First-principles data

PW91+U gives CdFeO2 (space group P4/mmm) a total magnetic moment per atom of 0.99 μ_B/atom.

MACE-MPA-0 (machine-learned potential) predicts that Ti7Cu3Al4 (space group P4mm) has a cell volume per atom of 15.4 Å³/atom.

r2SCAN gives Sn2CGe (space group P3m1) (remark: doubtful: it includes the strain energy of another functional's geometry) a formation energy from the elements of 0.60 eV atom⁻¹.

rev-vdW-DF2 gives Sn2SbAuTe5 (space group P3m1) (on the lattice of Ge2SbAuTe5) an average nearest-neighbor distance ⟨dNN⟩ of 2.953 Å and an average distance from the Sn site to its 6 nearest neighbors of 3.050 Å.